AgCuIn2Sn2S8 (Imm2), negative charge carriers (e⁻) by HSE06 with spin–orbit coupling → (S²σ/τ)_max at room temperature 3.7 ×10¹⁰ W/(m K² s), (S²σ/τ)_max at T = 600 K 12 ×10¹⁰ W/(m K² s), (S²σ/τ)_max at T = 900 K 23 ×10¹⁰ W/(m K² s)
CaMgTe2 (R-3m), p-type conduction by r²SCAN with spin–orbit coupling → (S²σ/τ)_max at room temperature 5.7 ×10¹⁰ W/(m K² s), (S²σ/τ)_max at T = 600 K 16 ×10¹⁰ W/(m K² s), (S²σ/τ)_max at T = 900 K 28 ×10¹⁰ W/(m K² s)
ScCuSi (P-62m), p-type conduction by HSE06 with spin–orbit coupling → (S²σ/τ)_max at T = 900 K 0.13 ×10¹⁰ W/(m K² s)
ScCl3 (R-3), electrons by HSE06 with spin–orbit coupling → (S²σ/τ)_max at room temperature 27 ×10¹⁰ W/(m K² s), (S²σ/τ)_max at T = 600 K 31 ×10¹⁰ W/(m K² s), (S²σ/τ)_max at T = 900 K 29 ×10¹⁰ W/(m K² s)
Cs2PoBr6 (Fm-3m), negative charge carriers (e⁻) by r²SCAN with spin–orbit coupling → (S²σ/τ)_max at room temperature 11 ×10¹⁰ W/(m K² s), (S²σ/τ)_max at T = 600 K 16 ×10¹⁰ W/(m K² s), (S²σ/τ)_max at T = 900 K 15 ×10¹⁰ W/(m K² s)
ZnIn2SnSb4 (I-42m), p-type conduction by r²SCAN with spin–orbit coupling (remark: The undoped crystal's own electrons and holes change the coefficient by 10 μV/K or more up to 10¹⁹ per cm³ at 300 K, up to 10¹⁹ at 600 K and up to 10²⁰ at 900 K, and the second set's often at heavier doping and lower temperature too. Those values, of which some even have their sign reversed, hang on the gap, and on giving electrons and holes the same relaxation time. r2SCAN usually makes a gap too narrow. HSE06 gives these bands a gap of 0.22 eV) → (S²σ/τ)_max at room temperature 3.8 ×10¹⁰ W/(m K² s), (S²σ/τ)_max at T = 600 K 13 ×10¹⁰ W/(m K² s), (S²σ/τ)_max at T = 900 K 30 ×10¹⁰ W/(m K² s)
C6H12Cl2GeSe2 (Cmc2_1), p-type conduction by HSE06 with spin–orbit coupling → (S²σ/τ)_max at room temperature 45 ×10¹⁰ W/(m K² s), (S²σ/τ)_max at T = 600 K 68 ×10¹⁰ W/(m K² s), (S²σ/τ)_max at T = 900 K 81 ×10¹⁰ W/(m K² s)
B2AsP (I-42d), negative charge carriers (e⁻) by r²SCAN with spin–orbit coupling → (S²σ/τ)_max at room temperature 17 ×10¹⁰ W/(m K² s), (S²σ/τ)_max at T = 600 K 46 ×10¹⁰ W/(m K² s), (S²σ/τ)_max at T = 900 K 84 ×10¹⁰ W/(m K² s)
LaBiS3 (P2_1/m), p-type conduction by HSE06 with spin–orbit coupling → (S²σ/τ)_max at room temperature 9.9 ×10¹⁰ W/(m K² s), (S²σ/τ)_max at T = 600 K 18 ×10¹⁰ W/(m K² s), (S²σ/τ)_max at T = 900 K 24 ×10¹⁰ W/(m K² s)
Mg5Se4S (Immm), negative charge carriers (e⁻) by r²SCAN with spin–orbit coupling → (S²σ/τ)_max at room temperature 7.3 ×10¹⁰ W/(m K² s), (S²σ/τ)_max at T = 600 K 19 ×10¹⁰ W/(m K² s), (S²σ/τ)_max at T = 900 K 33 ×10¹⁰ W/(m K² s)
Cu2ZnGeSe2S2 (Pmn2_1), negative charge carriers (e⁻) by HSE06 with spin–orbit coupling → (S²σ/τ)_max at room temperature 6.3 ×10¹⁰ W/(m K² s), (S²σ/τ)_max at T = 600 K 19 ×10¹⁰ W/(m K² s), (S²σ/τ)_max at T = 900 K 32 ×10¹⁰ W/(m K² s)
Sr3Al2MoO9 (P-3m1), negative charge carriers (e⁻) by r²SCAN with spin–orbit coupling → (S²σ/τ)_max at room temperature 32 ×10¹⁰ W/(m K² s), (S²σ/τ)_max at T = 600 K 51 ×10¹⁰ W/(m K² s), (S²σ/τ)_max at T = 900 K 57 ×10¹⁰ W/(m K² s)